First-principles data

Formula, Symmetry, Functional, Result
Ga2SrSe4, Cccm, DFT-HSE06, theoretical band gap 2.8 eV
NbTl2CsS4, I-42m, r²SCAN+rVV10, net magnetic moment 0.0 μB per atom
RePbO4Cl, P63/m, r²SCAN+rVV10, density 6.43 g/cm³; energy above competing phases 61 meV/atom; cohesive energy 5.04 eV/atom
InY2NaSe4, P2/c, r²SCAN+rVV10, volume 27 Å³ per atom